Calculated properties

With SevenNet-l3i5 (machine-learned potential), we obtain for ZrYAg6 (No. 166) a wavenumber of the lowest-lying optical phonon at the Brillouin zone centre (negative if imaginary) of 39.93 cm^-1.